Calculated properties

Al2PON3 (space group P21/m) by r²SCAN → density 3.10 g/cm³, energy above competing phases -18 meV/atom, cohesive energy 5.56 eV/atom
Ti6O (space group P-31c) by r²SCAN → energy of formation -0.89 eV/atom
MgMoO4 (space group F-43m) by DD-r2SCANH with spin-orbit coupling → excess of the least direct gap over the band gap by DD-r2SCANH 0.22 eV
MgGeAsP (space group I212121) by r²SCAN → shear modulus 32 GPa, Young's modulus 83 GPa
MnCuS2 (space group I-42d) by r²SCAN → energy of formation -0.69 eV/atom
Nb3O5F4 (space group P1) by r2SCAN+rVV10 (remark: the magnetic order is undecided) → largest atomic moment 0.05 μB, magnetisation 0.02 T, size of the spin polarisation at Fermi level 8 %, lead of parallel spins over the best other order 0.0 meV per magnetic atom
SiPF7 (space group P213), (211) surface by r2SCAN+rVV10 → surface energy 0.11 J/m2
YS2 (space group C2/m) by a thermal average over PBEsol's bands (fitted to HSE06's, with spin-orbit coupling) → holes' conductivity mass on HSE06's bands 1.211 mₑ
NiLaP (space group P63/mmc) by r2SCAN, with independent particles → film's extinction coefficient k at 248 nm 1.50, film's refractive index n at 248 nm 2.30
BiSr3N (space group P63/mmc), temperature: 300 by r2SCAN+rVV10 → lattice thermal conductivity along c at 300 K by the Boltzmann equation in r2SCAN 1.61 W/(m K)
Ge2AsSe (space group R-3m) by r²SCAN → spin polarisation of the current, negative for the minority spin 0.00 %, lowest plasma frequency of any direction 6.89 eV, highest plasma frequency of any direction 7.56 eV, resistivity times mean free path 8.8 10⁻¹⁶ Ω m², resistivity times mean free path, along the best axis 8.4 10⁻¹⁶ Ω m², resistivity times mean free path, along the worst axis 9.7 10⁻¹⁶ Ω m²
Mg2ZnN2 (space group R-3m) by r²SCAN → energy of formation -0.66 eV/atom